DFT results

* H at an O vacancy site in amorphous In Ta oxide with In and Ta in the atomic ratio 5:1, defect charge +1, three In–H bonds of 2.02, 2.14 and 2.29 Å, nearest O at 2.54 Å from H: r2SCAN (remark: a learned potential made the glass; this method's wavenumbers just missed their lab check) highest harmonic wavenumber of H 1103 cm-1, Bader charge of H -0.50 e
* H interstitial in an amorphous In-Ti mixed oxide (In:Ti = 5:1 by moles of metal), In–H–In bridge in charge state -1, bonds of 1.82 and 1.93 Å, min. H···O separation 2.63 Å: r2SCAN (remark: a learned potential made the glass; this method's wavenumbers just missed their lab check) highest harmonic wavenumber of H 1701 cm-1, Bader charge of H -0.44 e